Simulation summary

1. Mg₂HfZr₃N₆ (C2/m, no. 12), pair: Mg Zr: a learned potential energy cost of the most favorable two-atom site exchange from a machine learning interatomic potential, in cells relaxed by that potential and not by DFT -0.51 eV, E(lowest other ordering) − E(crystal) from an ML potential (ML-relaxed cells without DFT relaxation, smallest cells only unless clearly negative in another) -27 meV per atom
2. In₂PS (P4/mmm, no. 123), pair: P S: a learned potential energy cost of the most favorable two-atom site exchange from a machine learning interatomic potential, in cells relaxed by that potential and not by DFT -0.04 eV, E(lowest other ordering) − E(crystal) from an ML potential (ML-relaxed cells without DFT relaxation, smallest cells only unless clearly negative in another) -7 meV per atom
3. Co₄Ni₄Pd (I4/mmm, no. 139), pair: Co Ni: a learned potential energy cost of the most favorable two-atom site exchange from a machine learning interatomic potential, in cells relaxed by that potential and not by DFT 0.06 eV, E(lowest other ordering) − E(crystal) from an ML potential (ML-relaxed cells without DFT relaxation, smallest cells only unless clearly negative in another) 2 meV per atom
4. magnesium tin nitride (R-3m, no. 166), pair: Mg Sn: a learned potential energy cost of the most favorable two-atom site exchange from a machine learning interatomic potential, in cells relaxed by that potential and not by DFT 0.63 eV, E(lowest other ordering) − E(crystal) from an ML potential (ML-relaxed cells without DFT relaxation, smallest cells only unless clearly negative in another) 14 meV per atom
5. NiSc4N3 (P4mm), pair: N Ni: a learned potential energy cost of the most favorable two-atom site exchange from a machine learning interatomic potential, in cells relaxed by that potential and not by DFT 5.82 eV